Relaxed structures from a DFT study of Ni at the coincidence interface of Ru(0001) with Ta-terminated WC-type TaN(0001)

They can include metastable forms and reference structures, such as a clean host or a free molecule. Learned potentials proposed many of the starting structures, and made any amorphous part.

A periodic cell (N39NiRu95Ta52), relaxed in r2SCAN with the first 42 atoms held:
187
Lattice="10.8172 0 0 -5.4086 9.368 0 -5.4086 3.1227 23.8692" pbc="T T T"
Ru -0.046 1.542 0.071
Ru 8.016 1.461 0.108
Ru 2.66 1.69 0.108
Ru -1.348 3.868 0.1
Ru 1.404 4 0.096
Ru -2.651 6.147 0.096
Ru -0.004 6.244 0.089
Ru 5.537 6.213 0.108
Ru 2.725 6.268 0.1
Ru -4.056 8.632 0.071
Ru -1.39 8.596 0.1
Ru 1.235 8.585 0.096
Ru 4.089 8.559 0.071
Ru 5.303 1.584 0.248
Ru 6.787 3.802 0.248
Ru 4.124 3.978 0.248
N 0.848 2.87 20.222
N -6.237 6.509 20.219
N -3.352 7.193 20.222
N 2.492 8.669 20.222
N -5.413 9.367 20.196
N -2.526 10.082 20.219
N -7.475 11.509 20.219
N 3.747 3.616 20.254
N -4.156 4.309 20.254
N -1.231 5.017 20.259
N 1.672 5.795 20.259
N -0.453 7.92 20.259
N 0.396 10.807 20.254
Ta 5.404 3.121 21.706
Ta -2.441 3.787 21.707
Ta 0.52 4.522 21.709
Ta 3.342 5.363 21.707
Ta -4.619 5.99 21.709
Ta -1.757 6.651 21.709
Ta 1.225 7.559 21.709
Ta -6.657 8.221 21.673
Ta -3.798 8.862 21.673
Ta -0.914 9.583 21.707
Ta -8.734 10.367 21.709
Ta -5.783 11.017 21.673
Ta -2.886 11.743 21.709
Ru -1.362 2.298 2.248
Ru 0.014 4.672 2.227
Ru -1.342 7.024 2.224
Ru 1.374 7.022 2.221
Ru -5.392 9.36 2.244
Ru 1.337 2.342 2.263
Ru 6.772 2.291 2.323
Ru 4.038 2.362 2.326
Ru -2.676 4.656 2.272
Ru 2.731 4.699 2.27
Ru 5.466 4.693 2.325
Ru -4.017 7.039 2.267
Ru 4.118 7.015 2.256
Ru 2.729 9.331 2.266
Ru -2.706 9.399 2.255
Ru -0.006 9.36 2.273
Ru 0.037 6.234 4.342
Ru 0.023 1.545 4.381
Ru 5.433 1.542 4.414
Ru 8.147 1.529 4.389
Ru 2.722 1.554 4.387
Ru -1.318 3.881 4.366
Ru 1.382 3.894 4.361
Ru 4.098 3.9 4.412
Ru 6.805 3.88 4.413
Ru -2.661 6.237 4.374
Ru 2.749 6.237 4.373
Ru 5.462 6.245 4.39
Ru -4.018 8.585 4.38
Ru -1.325 8.579 4.373
Ru 1.383 8.568 4.369
Ru 4.097 8.568 4.38
Ru -1.316 2.316 6.531
Ru 1.395 2.315 6.535
Ru -2.653 4.679 6.53
Ru 0.044 4.661 6.497
Ru 2.762 4.658 6.516
Ru -1.293 7.025 6.509
Ru 1.422 7.004 6.51
Ru 4.127 7.001 6.542
Ru 0.061 9.344 6.547
Ru -5.359 9.35 6.54
Ru -2.648 9.36 6.547
Ru 4.105 2.321 6.557
Ru 6.822 2.324 6.56
Ru 5.47 4.671 6.552
Ru -3.989 7.021 6.551
Ru 2.762 9.338 6.552
Ru -1.299 3.887 8.605
Ru 1.393 3.871 8.577
Ru 0.079 6.209 8.561
Ru 2.815 6.183 8.632
Ru -2.61 6.266 8.646
Ru 1.445 8.526 8.647
Ru 0.031 1.53 8.66
Ru 5.485 1.536 8.672
Ru 8.178 1.512 8.686
Ru 2.747 1.553 8.672
Ru 4.139 3.869 8.671
Ru 6.848 3.898 8.681
Ru 5.515 6.233 8.67
Ru 4.14 8.543 8.667
Ru -3.989 8.591 8.669
Ru -1.275 8.59 8.664
Ni 0.054 4.659 10.557
Ru 1.461 6.825 10.708
Ru -1.113 7.022 10.731
Ru 4.189 2.307 10.83
Ru 6.806 2.329 10.818
Ru -1.343 2.386 10.808
Ru 1.304 2.389 10.797
Ru 2.73 4.539 10.75
Ru 5.512 4.618 10.829
Ru -2.564 4.741 10.801
Ru 4.204 6.936 10.822
Ru -3.889 7.073 10.826
Ru 2.774 9.228 10.842
Ru -5.352 9.334 10.845
Ru -2.6 9.418 10.833
Ru 0.152 9.365 10.793
Ta 0.394 4.577 12.978
Ta 2.471 2.399 13.066
Ta 5.349 3.133 13.1
Ta -2.533 3.793 13.098
Ta 3.266 5.395 13.056
Ta -4.679 6.014 13.075
Ta -1.837 6.691 13.086
Ta 1.159 7.561 13.074
Ta -6.699 8.226 13.092
Ta -3.832 8.874 13.091
Ta -0.941 9.598 13.079
Ta 2.042 10.366 13.077
Ta -5.818 11.029 13.082
N 0.806 2.897 14.517
N 3.7 3.636 14.525
N -4.208 4.329 14.547
N -1.295 5.042 14.513
N 1.607 5.804 14.502
N -0.502 7.928 14.534
N 0.36 10.818 14.534
N -2.101 2.15 14.559
N 4.53 6.521 14.561
N -3.406 7.209 14.572
N 2.45 8.675 14.559
N -5.449 9.376 14.575
N -2.562 10.095 14.556
Ta 2.461 2.421 15.946
Ta 0.382 4.579 15.921
Ta 3.288 5.303 15.944
Ta 1.199 7.458 15.947
Ta 5.37 3.132 15.957
Ta -2.528 3.843 15.956
Ta -4.617 6.009 15.96
Ta -1.707 6.726 15.954
Ta -6.699 8.179 15.96
Ta -3.785 8.895 15.962
Ta -0.88 9.617 15.954
Ta 2.039 10.335 15.956
Ta -5.854 11.06 15.953
N 0.811 2.901 17.379
N 3.717 3.617 17.389
N -4.184 4.323 17.395
N -1.267 5.045 17.387
N 1.632 5.775 17.382
N -6.271 6.49 17.39
N -3.354 7.202 17.393
N -0.45 7.929 17.392
N 2.457 8.654 17.39
N -5.436 9.376 17.386
N -2.524 10.099 17.388
N 0.382 10.814 17.393
N -7.516 11.534 17.389
Ta 5.392 3.125 18.833
Ta -2.505 3.838 18.828
Ta 0.408 4.57 18.825
Ta 3.313 5.296 18.825
Ta -4.589 6.001 18.827
Ta -1.68 6.718 18.832
Ta 1.223 7.452 18.831
Ta -6.677 8.172 18.814
Ta -3.762 8.886 18.814
Ta -0.858 9.608 18.828
Ta -8.76 10.33 18.826
Ta -5.835 11.054 18.811
Ta -2.925 11.78 18.822

A periodic cell (N39NiRu95Ta52), relaxed in r2SCAN with the first 42 atoms held:
187
Lattice="10.8172 0 0 -5.4086 9.368 0 -5.4086 3.1227 23.8692" pbc="T T T"
Ru -0.046 1.542 0.071
Ru 8.016 1.461 0.108
Ru 2.66 1.69 0.108
Ru -1.348 3.868 0.1
Ru 1.404 4 0.096
Ru -2.651 6.147 0.096
Ru -0.004 6.244 0.089
Ru 5.537 6.213 0.108
Ru 2.725 6.268 0.1
Ru -4.056 8.632 0.071
Ru -1.39 8.596 0.1
Ru 1.235 8.585 0.096
Ru 4.089 8.559 0.071
Ru 5.303 1.584 0.248
Ru 6.787 3.802 0.248
Ru 4.124 3.978 0.248
N 0.848 2.87 20.222
N -6.237 6.509 20.219
N -3.352 7.193 20.222
N 2.492 8.669 20.222
N -5.413 9.367 20.196
N -2.526 10.082 20.219
N -7.475 11.509 20.219
N 3.747 3.616 20.254
N -4.156 4.309 20.254
N -1.231 5.017 20.259
N 1.672 5.795 20.259
N -0.453 7.92 20.259
N 0.396 10.807 20.254
Ta 5.404 3.121 21.706
Ta -2.441 3.787 21.707
Ta 0.52 4.522 21.709
Ta 3.342 5.363 21.707
Ta -4.619 5.99 21.709
Ta -1.757 6.651 21.709
Ta 1.225 7.559 21.709
Ta -6.657 8.221 21.673
Ta -3.798 8.862 21.673
Ta -0.914 9.583 21.707
Ta -8.734 10.367 21.709
Ta -5.783 11.017 21.673
Ta -2.886 11.743 21.709
Ru -0.001 4.681 2.223
Ru -1.355 7.033 2.225
Ru 1.359 7.031 2.223
Ru -5.407 9.37 2.242
Ru -1.377 2.31 2.253
Ru 6.757 2.302 2.33
Ru 1.322 2.353 2.265
Ru 4.023 2.373 2.322
Ru -2.691 4.667 2.271
Ru 2.716 4.707 2.273
Ru 5.451 4.704 2.323
Ru 4.102 7.025 2.254
Ru -4.033 7.051 2.265
Ru 2.714 9.34 2.263
Ru -2.722 9.411 2.254
Ru -0.02 9.369 2.272
Ru 0.006 6.251 4.35
Ru 8.122 1.546 4.386
Ru -0.005 1.565 4.376
Ru 2.692 1.577 4.386
Ru 5.404 1.563 4.409
Ru -1.348 3.901 4.376
Ru 1.35 3.913 4.368
Ru 4.065 3.92 4.418
Ru 6.776 3.902 4.412
Ru -2.689 6.255 4.367
Ru 2.719 6.255 4.369
Ru 5.432 6.264 4.385
Ru -4.048 8.603 4.377
Ru -1.354 8.598 4.369
Ru 1.357 8.584 4.374
Ru 4.069 8.584 4.376
Ru -1.357 2.341 6.541
Ru 1.343 2.349 6.545
Ru 4.063 2.347 6.548
Ru 6.778 2.349 6.549
Ru -2.698 4.707 6.532
Ru -0.009 4.687 6.51
Ru 2.709 4.682 6.53
Ru 5.423 4.7 6.548
Ru -4.035 7.049 6.549
Ru 1.379 7.027 6.51
Ru 4.086 7.028 6.54
Ru -1.34 7.058 6.516
Ru -5.4 9.377 6.542
Ru -2.695 9.396 6.546
Ru 0.022 9.381 6.533
Ru 2.724 9.364 6.541
Ru -1.387 3.908 8.633
Ru 1.317 3.904 8.623
Ru 2.754 6.22 8.619
Ru -2.669 6.307 8.636
Ru 0.016 6.263 8.581
Ru 1.401 8.569 8.642
Ru -1.327 8.652 8.634
Ru 8.102 1.54 8.677
Ru -0.022 1.562 8.662
Ru 2.686 1.602 8.671
Ru 5.445 1.593 8.662
Ru 4.067 3.901 8.677
Ru 6.771 3.909 8.672
Ru 5.462 6.268 8.67
Ru -4.037 8.631 8.664
Ru 4.093 8.573 8.662
Ru -0.11 4.755 10.678
Ru 1.414 6.896 10.678
Ru -1.207 7.159 10.707
Ru -1.452 2.363 10.824
Ru 1.237 2.409 10.824
Ru 4.152 2.36 10.848
Ni 6.765 2.408 10.824
Ru 2.666 4.605 10.763
Ru 5.423 4.651 10.816
Ru -2.74 4.785 10.778
Ru 4.129 6.946 10.819
Ru -3.933 7.121 10.826
Ru 2.729 9.266 10.834
Ru -5.395 9.375 10.841
Ru 0.13 9.439 10.771
Ru -2.656 9.47 10.827
Ta 2.509 2.355 13.067
Ta 5.405 3.102 13.067
Ta -2.468 3.772 13.061
Ta 0.517 4.516 13.077
Ta 3.323 5.359 13.07
Ta -4.635 5.997 13.068
Ta -1.77 6.634 13.082
Ta 1.191 7.547 13.077
Ta -6.671 8.212 13.09
Ta -3.806 8.851 13.092
Ta -0.923 9.557 13.072
Ta 2.073 10.351 13.061
Ta -5.793 11.006 13.085
N 3.746 3.609 14.52
N -4.168 4.306 14.526
N -1.238 5.007 14.522
N 1.657 5.788 14.524
N -0.467 7.9 14.534
N 2.478 8.668 14.55
N 0.381 10.796 14.525
N -2.07 2.135 14.552
N 0.844 2.858 14.553
N 4.566 6.507 14.559
N -3.364 7.185 14.559
N -5.423 9.359 14.575
N -2.534 10.069 14.558
Ta 5.398 3.116 15.945
Ta -2.501 3.826 15.947
Ta 0.414 4.559 15.948
Ta 3.321 5.288 15.949
Ta 1.228 7.444 15.95
Ta 2.061 10.323 15.949
Ta 2.491 2.4 15.951
Ta -4.586 5.992 15.952
Ta -1.678 6.706 15.952
Ta -6.673 8.165 15.96
Ta -3.759 8.875 15.96
Ta -0.855 9.598 15.951
Ta -5.83 11.042 15.957
N 0.831 2.885 17.388
N 3.739 3.605 17.389
N -4.165 4.312 17.388
N -1.251 5.033 17.39
N 1.655 5.767 17.39
N -6.249 6.479 17.389
N -3.335 7.19 17.39
N -0.432 7.918 17.392
N 2.475 8.645 17.388
N -5.418 9.363 17.387
N -2.505 10.085 17.389
N 0.4 10.803 17.389
N -7.5 11.523 17.386
Ta 5.402 3.119 18.829
Ta -2.496 3.832 18.826
Ta 0.418 4.565 18.831
Ta 3.324 5.29 18.827
Ta -4.58 5.995 18.825
Ta -1.671 6.712 18.832
Ta 1.233 7.448 18.831
Ta -6.667 8.167 18.813
Ta -3.752 8.88 18.814
Ta -0.848 9.602 18.827
Ta -8.751 10.325 18.823
Ta -5.827 11.047 18.813
Ta -2.915 11.773 18.824

A periodic cell (N39NiRu95Ta52), relaxed in r2SCAN with the first 42 atoms held:
187
Lattice="10.8172 0 0 -5.4086 9.368 0 -5.4086 3.1227 23.8692" pbc="T T T"
Ru -0.046 1.542 0.071
Ru 8.016 1.461 0.108
Ru 2.66 1.69 0.108
Ru -1.348 3.868 0.1
Ru 1.404 4 0.096
Ru -2.651 6.147 0.096
Ru -0.004 6.244 0.089
Ru 5.537 6.213 0.108
Ru 2.725 6.268 0.1
Ru -4.056 8.632 0.071
Ru -1.39 8.596 0.1
Ru 1.235 8.585 0.096
Ru 4.089 8.559 0.071
Ru 5.303 1.584 0.248
Ru 6.787 3.802 0.248
Ru 4.124 3.978 0.248
N 0.848 2.87 20.222
N -6.237 6.509 20.219
N -3.352 7.193 20.222
N 2.492 8.669 20.222
N -5.413 9.367 20.196
N -2.526 10.082 20.219
N -7.475 11.509 20.219
N 3.747 3.616 20.254
N -4.156 4.309 20.254
N -1.231 5.017 20.259
N 1.672 5.795 20.259
N -0.453 7.92 20.259
N 0.396 10.807 20.254
Ta 5.404 3.121 21.706
Ta -2.441 3.787 21.707
Ta 0.52 4.522 21.709
Ta 3.342 5.363 21.707
Ta -4.619 5.99 21.709
Ta -1.757 6.651 21.709
Ta 1.225 7.559 21.709
Ta -6.657 8.221 21.673
Ta -3.798 8.862 21.673
Ta -0.914 9.583 21.707
Ta -8.734 10.367 21.709
Ta -5.783 11.017 21.673
Ta -2.886 11.743 21.709
Ru -0.001 4.675 2.221
Ru -1.356 7.027 2.222
Ru 1.358 7.023 2.224
Ru -5.409 9.363 2.242
Ru -1.378 2.301 2.252
Ru 1.322 2.347 2.264
Ru 6.755 2.294 2.32
Ru 4.021 2.366 2.324
Ru -2.692 4.661 2.277
Ru 2.715 4.7 2.273
Ru 5.45 4.698 2.324
Ru -4.034 7.044 2.264
Ru 4.102 7.018 2.255
Ru 2.713 9.334 2.265
Ru -2.724 9.405 2.254
Ru -0.023 9.363 2.272
Ru 8.117 1.533 4.391
Ru -0.005 1.552 4.375
Ru 2.69 1.564 4.387
Ru 5.403 1.551 4.411
Ru -1.347 3.887 4.364
Ru 1.35 3.902 4.368
Ru 4.065 3.908 4.413
Ru 6.774 3.888 4.409
Ru -2.691 6.243 4.364
Ru 0.004 6.239 4.352
Ru 2.717 6.242 4.37
Ru 5.43 6.25 4.393
Ru -4.049 8.591 4.377
Ru -1.356 8.586 4.367
Ru 1.354 8.571 4.366
Ru 4.068 8.572 4.378
Ru -1.355 2.322 6.532
Ru 1.344 2.333 6.547
Ru 6.773 2.332 6.547
Ru -2.7 4.688 6.525
Ru -0.007 4.668 6.506
Ru 2.707 4.665 6.534
Ru -4.035 7.03 6.543
Ru -1.343 7.036 6.509
Ru 1.376 7.004 6.512
Ru 4.084 7.008 6.543
Ru 2.722 9.345 6.543
Ru -5.4 9.358 6.54
Ru -2.698 9.374 6.543
Ru 0.02 9.358 6.533
Ru 4.058 2.331 6.553
Ru 5.423 4.679 6.554
Ru -1.397 3.884 8.603
Ru 1.32 3.881 8.633
Ru 0.011 6.235 8.586
Ru 2.751 6.201 8.628
Ru -2.681 6.261 8.636
Ru 1.394 8.541 8.626
Ru -1.328 8.618 8.63
Ru -0.019 1.538 8.659
Ru 5.425 1.548 8.666
Ru 8.118 1.514 8.68
Ru 2.685 1.575 8.675
Ru 4.07 3.884 8.673
Ru 6.786 3.908 8.665
Ru 5.46 6.239 8.684
Ru -4.04 8.601 8.667
Ru 4.092 8.553 8.663
Ru -0.154 4.714 10.677
Ni -2.721 4.752 10.724
Ru 1.398 6.88 10.689
Ru -1.236 7.11 10.689
Ru 4.109 2.334 10.824
Ru 6.74 2.342 10.799
Ru -1.445 2.367 10.821
Ru 1.242 2.387 10.826
Ru 2.682 4.577 10.77
Ru 5.445 4.624 10.85
Ru 4.123 6.938 10.825
Ru -3.939 7.072 10.826
Ru 2.728 9.226 10.822
Ru -5.392 9.352 10.843
Ru -2.65 9.438 10.82
Ru 0.114 9.362 10.773
Ta -2.471 3.807 13.038
Ta 2.51 2.377 13.072
Ta 5.399 3.135 13.099
Ta 0.504 4.538 13.072
Ta 3.317 5.373 13.072
Ta -4.635 6.01 13.071
Ta -1.77 6.645 13.073
Ta 1.204 7.563 13.081
Ta -6.671 8.226 13.09
Ta -3.806 8.867 13.087
Ta -0.918 9.579 13.072
Ta 2.078 10.38 13.065
Ta -5.797 11.023 13.083
N -2.073 2.166 14.54
N 3.737 3.624 14.53
N -4.171 4.316 14.535
N -1.237 5.022 14.518
N 1.657 5.806 14.527
N -0.465 7.919 14.528
N 0.389 10.812 14.529
N 0.841 2.875 14.551
N 4.566 6.518 14.56
N -3.366 7.199 14.557
N 2.482 8.678 14.556
N -5.422 9.373 14.573
N -2.533 10.081 14.557
Ta -2.501 3.841 15.94
Ta 0.412 4.571 15.947
Ta -1.679 6.718 15.948
Ta 2.488 2.411 15.953
Ta 5.397 3.126 15.955
Ta 3.32 5.299 15.952
Ta -4.586 6.003 15.955
Ta 1.228 7.456 15.951
Ta -6.673 8.177 15.96
Ta -3.759 8.886 15.959
Ta -0.855 9.609 15.951
Ta 2.063 10.334 15.95
Ta -5.832 11.055 15.955
N 0.83 2.893 17.387
N 3.738 3.612 17.392
N -4.164 4.319 17.39
N -1.252 5.041 17.388
N 1.654 5.775 17.391
N -6.249 6.487 17.39
N -3.334 7.198 17.39
N -0.433 7.925 17.391
N 2.476 8.653 17.389
N -5.418 9.371 17.386
N -2.505 10.093 17.389
N 0.4 10.81 17.391
N -7.5 11.533 17.385
Ta 5.402 3.123 18.832
Ta -2.496 3.837 18.826
Ta 0.417 4.569 18.831
Ta 3.324 5.295 18.828
Ta -4.58 5.999 18.825
Ta -1.671 6.716 18.831
Ta 1.233 7.452 18.832
Ta -6.667 8.171 18.814
Ta -3.752 8.884 18.813
Ta -0.848 9.606 18.828
Ta -8.751 10.329 18.824
Ta -5.827 11.051 18.812
Ta -2.916 11.777 18.825

A periodic cell (N39NiRu95Ta52), relaxed in r2SCAN with the first 42 atoms held:
187
Lattice="10.8172 0 0 -5.4086 9.368 0 -5.4086 3.1227 23.8692" pbc="T T T"
Ru -0.046 1.542 0.071
Ru 8.016 1.461 0.108
Ru 2.66 1.69 0.108
Ru -1.348 3.868 0.1
Ru 1.404 4 0.096
Ru -2.651 6.147 0.096
Ru -0.004 6.244 0.089
Ru 5.537 6.213 0.108
Ru 2.725 6.268 0.1
Ru -4.056 8.632 0.071
Ru -1.39 8.596 0.1
Ru 1.235 8.585 0.096
Ru 4.089 8.559 0.071
Ru 5.303 1.584 0.248
Ru 6.787 3.802 0.248
Ru 4.124 3.978 0.248
N 0.848 2.87 20.222
N -6.237 6.509 20.219
N -3.352 7.193 20.222
N 2.492 8.669 20.222
N -5.413 9.367 20.196
N -2.526 10.082 20.219
N -7.475 11.509 20.219
N 3.747 3.616 20.254
N -4.156 4.309 20.254
N -1.231 5.017 20.259
N 1.672 5.795 20.259
N -0.453 7.92 20.259
N 0.396 10.807 20.254
Ta 5.404 3.121 21.706
Ta -2.441 3.787 21.707
Ta 0.52 4.522 21.709
Ta 3.342 5.363 21.707
Ta -4.619 5.99 21.709
Ta -1.757 6.651 21.709
Ta 1.225 7.559 21.709
Ta -6.657 8.221 21.673
Ta -3.798 8.862 21.673
Ta -0.914 9.583 21.707
Ta -8.734 10.367 21.709
Ta -5.783 11.017 21.673
Ta -2.886 11.743 21.709
Ru -0.004 4.679 2.223
Ru -1.359 7.03 2.224
Ru 1.355 7.028 2.221
Ru -5.411 9.367 2.239
Ru -1.38 2.306 2.253
Ru 6.752 2.299 2.324
Ru 1.319 2.351 2.264
Ru 4.02 2.372 2.325
Ru -2.694 4.664 2.272
Ru 2.712 4.705 2.271
Ru 5.448 4.702 2.323
Ru -4.037 7.049 2.264
Ru 4.098 7.023 2.26
Ru 2.71 9.337 2.264
Ru -2.726 9.409 2.254
Ru -0.024 9.367 2.272
Ru 0 6.246 4.348
Ru 8.114 1.543 4.387
Ru -0.01 1.56 4.375
Ru 2.686 1.572 4.387
Ru 5.398 1.559 4.413
Ru -1.354 3.896 4.368
Ru 1.345 3.91 4.366
Ru 4.06 3.917 4.42
Ru 6.769 3.897 4.412
Ru -2.696 6.25 4.365
Ru 2.711 6.251 4.367
Ru 5.426 6.26 4.386
Ru -4.052 8.601 4.382
Ru -1.36 8.593 4.37
Ru 1.35 8.579 4.371
Ru 4.062 8.582 4.375
Ru -1.365 2.335 6.543
Ru 1.336 2.344 6.542
Ru -2.708 4.701 6.534
Ru -0.015 4.681 6.51
Ru 2.696 4.679 6.531
Ru 5.414 4.699 6.547
Ru -4.046 7.042 6.542
Ru -1.346 7.047 6.513
Ru 1.371 7.018 6.509
Ru 4.075 7.022 6.537
Ru -5.407 9.371 6.536
Ru -2.705 9.387 6.542
Ru 0.017 9.369 6.533
Ru 2.715 9.357 6.543
Ru 4.052 2.343 6.553
Ru 6.769 2.342 6.551
Ru -1.395 3.9 8.623
Ru 1.31 3.893 8.624
Ru 2.759 6.214 8.623
Ru -2.69 6.298 8.634
Ru 0.009 6.252 8.589
Ru -1.331 8.635 8.628
Ru 1.397 8.555 8.637
Ru 8.109 1.531 8.673
Ru -0.026 1.555 8.661
Ru 2.679 1.588 8.672
Ru 5.423 1.566 8.666
Ru 4.057 3.9 8.671
Ru 6.756 3.919 8.667
Ru 5.433 6.271 8.671
Ru -4.049 8.619 8.668
Ru 4.089 8.553 8.65
Ru -0.125 4.726 10.68
Ru 1.425 6.89 10.692
Ru -1.234 7.123 10.69
Ru -1.433 2.353 10.816
Ru 1.237 2.401 10.822
Ru 4.108 2.356 10.825
Ru 6.731 2.393 10.822
Ru 2.662 4.59 10.769
Ru 5.397 4.663 10.827
Ru -2.754 4.768 10.767
Ni 4.126 6.946 10.816
Ru 2.747 9.218 10.843
Ru -5.412 9.361 10.84
Ru -2.649 9.447 10.821
Ru 0.11 9.382 10.77
Ru -3.946 7.108 10.852
Ta 2.518 2.366 13.073
Ta 5.397 3.119 13.095
Ta -2.437 3.788 13.074
Ta 0.527 4.526 13.077
Ta 3.327 5.386 13.05
Ta -4.618 5.98 13.073
Ta -1.762 6.634 13.082
Ta 1.2 7.559 13.079
Ta -6.675 8.212 13.058
Ta -3.803 8.852 13.088
Ta -0.918 9.574 13.074
Ta 2.081 10.364 13.065
Ta -5.782 11.011 13.086
N 3.742 3.615 14.525
N -4.159 4.304 14.533
N -1.23 5.016 14.53
N 1.662 5.798 14.523
N -0.462 7.911 14.533
N 2.489 8.67 14.544
N 0.392 10.805 14.53
N -2.065 2.139 14.556
N 0.848 2.863 14.554
N 4.577 6.505 14.554
N -3.356 7.189 14.56
N -5.421 9.358 14.565
N -2.53 10.073 14.559
Ta 0.418 4.563 15.949
Ta 3.325 5.292 15.945
Ta 1.233 7.449 15.95
Ta -6.668 8.166 15.948
Ta 2.493 2.404 15.953
Ta 5.401 3.119 15.954
Ta -2.495 3.829 15.953
Ta -4.581 5.995 15.953
Ta -1.673 6.712 15.953
Ta -3.756 8.878 15.958
Ta -0.851 9.602 15.952
Ta 2.067 10.325 15.951
Ta -5.826 11.044 15.957
N 0.834 2.887 17.389
N 3.741 3.608 17.39
N -4.162 4.314 17.392
N -1.247 5.036 17.392
N 1.659 5.769 17.389
N -6.246 6.482 17.386
N -3.332 7.192 17.39
N -0.429 7.921 17.392
N 2.48 8.647 17.386
N -5.416 9.363 17.384
N -2.503 10.087 17.389
N 0.403 10.805 17.391
N -7.497 11.525 17.388
Ta 5.403 3.12 18.832
Ta -2.494 3.833 18.828
Ta 0.42 4.566 18.832
Ta 3.325 5.292 18.826
Ta -4.578 5.997 18.825
Ta -1.67 6.713 18.833
Ta 1.235 7.449 18.831
Ta -6.665 8.168 18.811
Ta -3.751 8.88 18.813
Ta -0.847 9.603 18.828
Ta -8.749 10.326 18.824
Ta -5.825 11.048 18.813
Ta -2.914 11.774 18.825
